First-principles data

CuGaSe₂ (110) (I4̄2d)/AlP (110) (F4̄3m) interface by r2SCAN+rVV10 => valence band offset (CuGaSe₂ relative to AlP) 0.91 eV
GaSb₀.₈₁₂₅As₀.₁₈₇₅–InAs heterointerface on Al₀.₈₁₂₅Ga₀.₁₈₇₅Sb(001) by HSE06 + spin-orbit coupling => conduction band offset (InAs relative to GaSb0.8125As0.1875) -0.585 eV, valence band offset (GaSb0.8125As0.1875 relative to InAs) 0.509 eV, computed bandgap of GaSb0.8125As0.1875 0.268 eV, computed bandgap of InAs 0.193 eV
Al in place of Si at the interface of TiN(111) on Si(111), 1.95×10¹⁴ per cm² by HSE (remark: a lone dopant may differ; an idealized interface; the same calculation in r2SCAN failed its lab check) => ΔΦBn (doped − undoped) 0.13 eV
OsO₂ (101) (rutile type) with an Os (0001) overlayer by r2SCAN+rVV10 => interface separation energy 3.02 J m-2, metal–substrate work of adhesion Wa (not exceeding 2σ_metal) 3.02 J m-2, contact angle (CA) 100 °, equilibrium interface separation deq 1.71 Å
F-43m SiGe(110) on Cmce BaB2Se6(001) by r2SCAN+rVV10 with HSE06 band edges => valence band offset (SiGe relative to BaB₂Se₆) 1.46 eV, conduction band offset (SiGe relative to BaB₂Se₆) -0.12 eV
Pm-3m TbMg(110) on Pm-3m Sc3InN(110) by r2SCAN+rVV10 => work of separation per unit area 1.68 J m-2, shortest nearest-neighbor distance across the interface 2.50 Å, contact potential across the interface 0.76 eV
P-31m Ta2N(10-10) on P6/mmm YSi2(10-11) by r2SCAN+rVV10 => work of separation per unit area 3.10 J m-2, shortest nearest-neighbor distance across the interface 1.94 Å, contact potential across the interface 0.16 eV
LaInO3/PbSnO3 on LaInO3(001) by a dielectric-dependent hybrid + spin-orbit coupling => valence band offset (LaInO₃ relative to PbSnO₃) -0.458 eV, computed bandgap of LaInO₃ 4.780 eV, computed bandgap of PbSnO₃ 2.993 eV
GaN (101̄0)–La₂Sb interface by r²SCAN => interfacial energy γ -0.23 J m-2
HfW₂ (110) (Fd3̄m)/ScAuSn (110) (F4̄3m) by r2SCAN+rVV10 with HSE06 band edges (remark: this method failed a lab check: a barrier's change between two metals on one substrate) => n-type Schottky barrier height 0.33 eV, p-type Schottky barrier height -0.17 eV
ZnSe (110) (F4̄3m)/GaP (110) (F4̄3m) interface by r2SCAN+rVV10 (remark: this method missed its lab check) => conduction band offset (ZnSe relative to GaP) -0.37 eV
KMgH₃ (110) (Pm3̄m)/Mg₂Si (111) (Fm3̄m) interface by r2SCAN+rVV10 with HSE06 band edges => valence band offset (KMgH₃ relative to Mg₂Si) -2.87 eV, conduction band offset (KMgH₃ relative to Mg₂Si) 0.21 eV
InP₀.₆₈₇₅As₀.₃₁₂₅–Al₀.₀₆₂₅In₀.₉₃₇₅P heterointerface on InP(001) by HSE06 + spin-orbit coupling => conduction band offset (Al0.0625In0.9375P relative to InP0.6875As0.3125) 0.232 eV, valence band offset (InP0.6875As0.3125 relative to Al0.0625In0.9375P) 0.231 eV, computed bandgap of InP0.6875As0.3125 1.020 eV, computed bandgap of Al0.0625In0.9375P 1.483 eV
Fm-3m LiH(100) on F-43m CuI(100) by r2SCAN+rVV10 => work of separation per unit area 0.45 J m-2, shortest nearest-neighbor distance across the interface 1.58 Å, interface dipole Δ -1.67 eV
Ba₄Ta₂O₉ (0001) (P6₃/m) with a ThRh₃ (111) (Pm3̄m) overlayer by r2SCAN+rVV10 => shortest nearest-neighbor distance across the interface 2.43 Å
GaN/Al0.1875Ga0.8125N on In0.0625Al0.9375N(0001) by HSE06 + spin-orbit coupling => conduction band offset (Al₀.₁₈₇₅Ga₀.₈₁₂₅N relative to GaN) 0.216 eV, computed bandgap of GaN 3.301 eV, computed bandgap of Al₀.₁₈₇₅Ga₀.₈₁₂₅N 3.667 eV